First-principles data

1. Ta2NbN3 (Imm2), -2.25% uniaxial strain along [010], other dimensions held: PBE density of states within about 0.4 eV of the Fermi level 0.090 states/eV per atom
2. ordered Hf0.5Zr0.5N (C2/m), C2/m order: LAK density of states within about 0.4 eV of the Fermi level 0.298 states/eV per atom
3. Ti3W3Al2C4 (P-3m1), -2.25% biaxial strain in the (10-10) plane: optB88-vdW density of states within about 0.4 eV of the Fermi level 0.341 states/eV per atom
4. TiMo3CN3 (P3m1): r2SCAN density of states within about 0.4 eV of the Fermi level 0.436 states/eV per atom
5. V2CN (P-3m1), spins ferromagnetic: r2SCAN density of states within about 0.4 eV of the Fermi level 0.382 states/eV per atom, spin polarisation near the Fermi level 2.30 %, largest spin moment on one atom 1.025 μB
6. Nb2Mo4Co7 (R3m): PW91 density of states within about 0.4 eV of the Fermi level 1.205 states/eV per atom, spin polarisation near the Fermi level -4.11 %, largest spin moment on one atom 0.896 μB
7. HfNb5N6 (P-6m2), -1.2% uniaxial strain along [11-20]: LDA density of states within about 0.4 eV of the Fermi level 0.237 states/eV per atom
8. L12 Pt3Mn (Pm-3m), spins ferromagnetic: LDA density of states within about 0.4 eV of the Fermi level 0.818 states/eV per atom, spin polarisation near the Fermi level 40.97 %, largest spin moment on one atom 3.546 μB [observed: Pt3Mn (Cu3Au type, Pm-3m): ordered moment = 3.6 μB (for Mn, 77 K, atomically ordered)]